According to ωB97X-D3(BJ), the isolated-molecule (gas-phase) reaction Sn(N(CH3)2)4 + HCOOH → Sn(N(CH3)2)3(HCOO) + HN(CH3)2 has a distance between the Sn and N atoms of the reacting bond in the first reactant of 2.01 Å, a Mayer bond order in reactant 1 of the Sn–N bond involved in the reaction of 0.87, an atomic charge of Sn in the first reactant from Hirshfeld population analysis of 0.66 e, a reacting H-O bond distance in reactant 2 of 0.97 Å and a Mayer bond order in reactant 2 of the H–O bond involved in the reaction of 0.95.